crystal optics for second-harmonic generation (r2SCAN's bands, shifted to HSE06's gap) run on hexagonal ZnTe [P6_3mc, No. 186], wavelength: 1550 finished: birefringence value (Δn) at λ = 1550 nm = 0.010